DFT (PBEsol) predicts that KNaHgF6 (P312) has a formation energy of -1.75 eV/atom.
DFT (PBEsol) predicts that Y2Co3Al (R-3m) has a DOS within ~0.4 eV of EF of 1.157 states/eV per atom and a frequency of the highest optical mode at Γ in the computed cell of 373.4 1/cm.
MACE-MPA-0+D3(BJ) (machine-learned potential) predicts that trigonal AcF₂I (P3̄m1, trigonal) (remark: without LO-TO splitting) has a maximum zone-center phonon frequency (no LO-TO splitting) of 332 1/cm.
DFT (PBEsol) predicts that Na3Ag2AuF6 (C2/m) has a formation energy of -1.77 eV/atom.
MACE-MPA-0+D3(BJ) (machine-learned potential) gives rhombohedral ScZnPO (R3̄m, rhombohedral) a lowest optical phonon frequency at Γ (imaginary shown as negative) of 105.0 1/cm.
DFT (LDA) gives CuAlSnSe4 (I-4) (-1% biaxial strain in the (001) plane) a total energy per atom referenced to zero strain of 0.960 meV/atom and a mean in-plane stress (negative in compression) of -0.621 GPa.
hybrid DFT (HSE06) gives trigonal Al₆P₂As₃Sb (P3m1, trigonal) a calculated smallest direct gap of 1.206 eV and a hole effective mass (harmonic mean over directions) of 0.289 mₑ.
optB88-vdW gives Nb2O2IBr3 (P1) (+3% uniaxial strain along [010]) a calculated E_gap of 0.55 eV.
rev-vdW-DF2 gives orthorhombic Li₃Sc₃Ag₃Al₂Ga (Imm2, orthorhombic) (remark: doubtful: it includes the strain energy of another functional's geometry) a formation energy of -0.36 eV/atom.
SCAN gives MoIr (P4/mmm) a DOS within ~0.2 eV of EF of 0.466 states/eV per atom and a Fermi velocity averaged over the Fermi surface of 7.626 10⁵ m/s.
PBEsol on HSE06 bands with spin–orbit coupling predicts that tetragonal Sc₃GaN₄ (I4/mmm, tetragonal) has an electron mobility (directional average, 300 K) of 241.4 cm² V⁻¹ s⁻¹, an electron mobility in the ab plane at 300 K of 320.1 cm² V⁻¹ s⁻¹, an electron mobility along the c axis at 300 K of 84.03 cm² V⁻¹ s⁻¹, a directionally averaged hole mobility at 300 K of 130.0 cm² V⁻¹ s⁻¹, a μh in the basal plane at 300 K of 141.8 cm² V⁻¹ s⁻¹ and a 300 K hole mobility along the crystallographic c axis of 106.3 cm² V⁻¹ s⁻¹.
r²SCAN+D3(BJ) gives orthorhombic Y₂ZrScP₂ (Immm, orthorhombic) (-1.6% (001) biaxial strain) a cell volume per atom of 20.0 Å³/atom.
DFT (r2SCAN) gives Li2ZrSe3 (C2/m) a D_calc of 4.566 g/cm^3, an average nearest-neighbour interatomic distance of 2.701 Å, a unit-cell edge length a of 6.713 Å, a lattice constant b of 11.62 Å, a unit-cell edge length c of 6.761 Å and a conventional unit cell angle β of 109.4 degrees.
HSE06+D3(BJ) gives ZrSn2S2Se4 (P3m1) (-1.2% uniaxial strain along [0001]) (remark: without LO-TO splitting) a maximum zone-center phonon frequency (no LO-TO splitting) of 338 1/cm.
DFT (r2SCAN) predicts that cubic LiTaRuGe (F4̄3m, cubic) has a cell volume per atom of 14.1 Å³/atom.
DFT (r2SCAN) predicts that rhombohedral In₃Al₂P₄Bi (R3m, rhombohedral) (remark: without LO-TO splitting) has a maximum zone-center phonon frequency (no LO-TO splitting) of 431 1/cm.
DFT (r2SCAN) gives tetragonal Zr₃HfCN₃ (I4mm, tetragonal) a DOS within ~0.2 eV of EF of 0.263 states/eV per atom.
hybrid DFT (HSE06) gives tetragonal ZrZn₂Ge (P4/mmm, tetragonal) a Debye characteristic temperature from elastic data of 382.0 K.
r²SCAN+D3(BJ)-ATM gives tetragonal Al₂Se₅ (I4/m, tetragonal) ((001) in-plane biaxial strain of +1%, no out-of-plane cell relaxation) a static dielectric constant ε0 of 22.3.
WC gives orthorhombic IrSi₂ (Pnnm, orthorhombic) a DOS within ~0.2 eV of EF of 0.334 states/eV per atom.
hybrid DFT (HSE06) predicts that trigonal In₄N₃As (P3m1, trigonal) has a calculated E_gap of 0.00 eV.
hybrid DFT (HSE06) gives tetragonal Co₂NiAl₃ (P4/mmm, tetragonal) a cell volume per atom of 11.3 Å³/atom.
DFT (r2SCAN) gives tetragonal CuCo₂Al₃ (P4/mmm, tetragonal) (lattice fixed to that of AgCo₂Al₃) a DOS within ~0.2 eV of EF of 0.419 states/eV per atom.
DFT (r2SCAN) gives tetragonal IrB (I4₁md, tetragonal) a ρλ along the c-axis of 11.66 10⁻¹⁶ Ω m².